Simulation summary

compound  system  functional  remark  result
amorphous SiO2 with a surface OH concentration of 4.1 per nm²  reaction O-H* + O-Si(SiCl3)Cl2* → (O)2Si(SiCl3)Cl* + HCl (later ligand exchange; following O-H* + Si2Cl6 → O-Si(SiCl3)Cl2* + HCl; the grafted Si is bonded to one O of the surface; SiCl3 = trichlorosilyl), in-plane supercell area 1.45 nm²  HSE06-D3(BJ)//r2SCAN+rVV10  not checked against measurements; may be largely strain; one patch of a glass that a learned potential made  reaction energy to the separated products 1.13 eV; reaction energy to the adsorbed products, before desorption 0.83 eV; energy required to desorb the gaseous product 0.31 eV
Ru(0001) with 4.0 F per nm² on its terrace  etch step *RuF3 + *F → RuF4(g) (the Ru is an adatom, and takes F from the terrace), 1.01 nm² cell  r2SCAN+rVV10  not checked against measurements; a structure isn't fully relaxed  reaction energy to the adsorbed products, before desorption 0.48 eV; reaction energy to the adsorbed product in its most stable configuration found 0.28 eV
bare molybdenum(110)  reaction Mo(C6H6)2 → C12H11Mo* + H* (by C-H scission) at a full inhibitor layer of aniline (bound by aniline → C6H6N* + ½ H2; 2.6 per nm²), in-plane cell area 1.54 nm²  optB88-vdW//r2SCAN+rVV10  not checked against measurements; a structure isn't fully relaxed; the inhibitors move aside, over an unknown barrier  ΔE_rxn (separated reactants → adsorbed products) 0.85 eV
hydroxylated monoclinic ZrO2(-111) facet bearing 4.5 bridging OH groups per square nanometer  reaction O-H* + Hf(NMe2)4 → O-Hf(NMe2)3* + HNMe2 (Hf(NMe2)4 = tetrakis(dimethylamido)hafnium) at a full inhibitor layer of butanethiol (bound by BuSH + OH* → C4H9S* + H2O; 3.0 per nm²), less one molecule per cell,, in-plane cell area 1.33 nm²  r2SCAN+rVV10  not checked against measurements; the separated products may be too high  reaction energy from the separated reactants to the separated products -0.88 eV
IrO(CH2CHCHCH2)* → Ir(CH2CHCHCH2)* + O* on Ir(211)  -  r2SCAN+rVV10//rev-vdW-DF2  this method puts whole depositions too far uphill  reaction energy at infinite separation of the adsorbed species -0.71 eV